Computed values

When Ge2 Mo1 Sn1 (Pmc2₁, no. 26) is calculated with PET-OMat-S (machine-learned potential), the formation energy is 0.32 eV/atom. We ran HSE06 on Al2 Ga1 In1 N3 P1 (Pm, no. 6) and found that its formation energy is -0.45 eV/atom.